compound, case, method, remark, result
α-cristobalite SiO2(101) with 4.9 single silanols per nm², "reaction O-WF4(OH)* + H2O → O-WF3(OH)2* + HF (co-reactant's ligand exchange; following O-H* + WF6 → O-WF5* + HF and then O-WF5* + H2O → O-WF4(OH)* + HF; the grafted W is bonded to one O of the surface), 1.63 nm² cell", transition-state theory on RPBE//r2SCAN+rVV10, r2SCAN+rVV10 missed its lab check on barriers, "log_10 r for barrier crossing from the gas phase (r in s⁻¹ per unoccupied site, p = 1 Torr, T = 100 °C) -11.3; log_10 r for barrier crossing from the gas phase (r in s⁻¹ per unoccupied site, p = 1 Torr, T = 200 °C) -8.6; log_10 r for barrier crossing from the gas phase (r in s⁻¹ per unoccupied site, p = 1 Torr, T = 300 °C) -6.9; log_10 r for barrier crossing from the gas phase (r in s⁻¹ per unoccupied site, p = 1 Torr, T = 400 °C) -5.7; base-10 log of the elementary-step rate constant, in s⁻¹, from the adsorbed initial state at 100 °C -4.8; base-10 log of the elementary-step rate constant, in s⁻¹, from the adsorbed initial state at 200 °C -1.1"
Br-terminated Si(100)-(2×1) (one Br per dimer atom), "etch step (*Si)2SiBr2 + H2O(g) → (*Si)SiBr2(OH) + *SiH (H2O breaking the Si-Si back bond; once the site has reacted with 1 Br2), simulation cell of 1.18 nm²", transition-state theory on HSE06-D3(BJ)//r2SCAN+rVV10, r2SCAN+rVV10 missed its lab check on barriers; includes the strain of a crowded layer; one ligand starts as a bridge to another atom; other bonds change too, common logarithm of the rate in s⁻¹ per empty site for crossing the barrier from the gas at 1 Torr and 25 °C -6.0; common logarithm of the rate in s⁻¹ per empty site for crossing the barrier from the gas at 1 Torr and 250 °C -3.0; common logarithm of the rate in s⁻¹ per empty site for crossing the barrier from the gas at 1 Torr and 600 °C -1.3; log base 10 of the per-second reaction rate constant of the adsorbed species at 25 °C 0.6; log base 10 of the per-second reaction rate constant of the adsorbed species at 250 °C 4.6
β-Si₃N₄(0001) surface with 6.0 NH₂/nm² and 6.0 NH/nm², "reaction Ta-N-H* + AlMe3 → Ta-N-AlMe2* + CH4 (next cycle's ligand exchange; following N-H* + TaCl5 → N-TaCl4* + HCl and then N-TaCl4* + NH3 → N-TaCl3(NH2)* + HCl and then N-TaCl3(NH2)* + NH3 → N-TaCl2(NH2)2* + HCl and then N-TaCl2(NH2)2* + NH3 → N-TaCl(NH2)3* + HCl and then N-TaCl(NH2)3* + NH3 → N-Ta(NH2)4* + HCl; the grafted Ta is bonded to one NH of the surface), in-plane supercell area of 1.50 nm²", transition-state theory on RPBE//r2SCAN+rVV10, r2SCAN+rVV10 missed its lab check on barriers, "log_10 r for barrier crossing from the gas phase (r in s⁻¹ per unoccupied site, p = 1 Torr, T = 300 °C) -7.3; log_10 r for barrier crossing from the gas phase (r in s⁻¹ per unoccupied site, p = 1 Torr, T = 400 °C) -6.4"
"Ge(111), with one H on each top Ge atom", "etch step (*Ge)GeCl3 + HCl(g) → *GeH + GeCl4(g) (HCl breaking the last Ge-Ge back bond), 1.25 nm² cell", transition-state theory on HSE06-D3(BJ)//r2SCAN+rVV10 with a ωB97M-V cluster correction, r2SCAN+rVV10 missed its lab check on barriers, common logarithm of the rate in s⁻¹ per empty site for crossing the barrier from the gas at 1 Torr and 25 °C -36.2; common logarithm of the rate in s⁻¹ per empty site for crossing the barrier from the gas at 1 Torr and 250 °C -19.5; common logarithm of the rate in s⁻¹ per empty site for crossing the barrier from the gas at 1 Torr and 600 °C -10.5; log base 10 of the per-second reaction rate constant of the adsorbed species at 25 °C -30.8; log base 10 of the per-second reaction rate constant of the adsorbed species at 250 °C -12.6